| Compound | Case | Theory | Remark | Core-level N 1s binding energy (from the vacuum level of the adsorbate-free surface, calibrated to one measured line) [eV] | Core-level N 1s binding-energy shift (relative to the substrate's own line) [eV] |
|---|---|---|---|---|---|
| pristine β-Si₃N₄(101̄0) | surface N atom (bonded to 2 Si, and to Si of the adsorbate; level with the adsorbate-free surface's top heavy atom) beside reacted SiH4 (split into SiH3 (on N) and H (on Si)), adsorbed at a surface density of 0.76 × 10¹⁴ per cm² | HSE06 ΔSCF on r²SCAN+rVV10 geometries | its lab check passed, but had no case like this; other products may be lower | 403.14 | -0.44 |